{"formula": "rhombohedral MgSn₃C₄N₈", "sg": "R3̄m", "xc": "DFT (PBEsol)", "electron effective mass [m_e]": 0.56}